Formula & Symmetry & Case & Theory & Remark & Specific surface energy [J/m^2] & observed \\
\hline
LiPt & P-6m2 & (11-20)-oriented surface, 5.5 Å film & GGA-PBE & - & 1.44 & - \\
C49 TiSi₂ & - & (001)-oriented surface, 5.4 Å film & LDA & - & 2.08 & - \\
WGeSi & I4mm & (110)-oriented surface, 9.2 Å film & GGA-PBEsol & - & 2.22 & - \\
dhcp Al & P6₃/mmc & (0001)-oriented surface, 4.7 Å film & GGA-PBEsol & - & 0.89 & Al (Fm-3m): mean surface energy = 1.1 J/m² (300 K, approximate) \\
WMo2 & I4/mmm & (110) surface, 8.9 Å film & optB88-vdW & doubtful: it includes the strain energy of another functional's geometry & 3.17 & - \\
Ni & - & (111)-oriented surface, 4.0 Å film & WC & doubtful: it includes the strain energy of another functional's geometry & 2.26 & Ni (Fm-3m): mean surface energy = 2.28 J/m² \\
ε-CoSi & - & (001)-oriented surface, 11.0 Å film & optB86b-vdW & doubtful: it includes the strain energy of another functional's geometry & 2.26 & - \\
TiMoN₂O₂ & C2/m & (001)-oriented surface, 18.9 Å film & r²SCAN & doubtful: it includes the strain energy of another functional's geometry & 0.71 & - \\